compound; symmetry; method; remark; highest-frequency Γ mode without LO–TO splitting [1/cm]
HgGeTe; P3m1; rVV10; without LO-TO splitting; 151
Sn2HgMgP4; I-4; PBEsol+D3; without LO-TO splitting; 390
Sr3Mg3In2Ga; P-62m; HSE06 hybrid DFT; without LO-TO splitting; 184
Au2YbLiP2; P-3m1; PET-OMat-S (machine-learned potential); without LO-TO splitting; 274